DFT results

Q: What does DFT-r2SCAN give for Ni5PdCo6 (space group Immm)?
A: The DOS within ~0.4 eV of EF is 0.827 states/eV per atom, the electron spin polarization in an energy window around EF is -67.77 % and the largest local magnetic moment (spin contribution) is 1.980 Bohr magnetons.

Q: What does DFT-PBEsol give for RhRu5 (space group C2/m) ((001) biaxial strain, ε = -2.4%)?
A: The DOS within ~0.4 eV of EF is 0.825 states/eV per atom, the ΔE vs. the undeformed cell is 33.62 meV/atom and the avg. in-plane stress (+ = tension) is -17.60 GPa.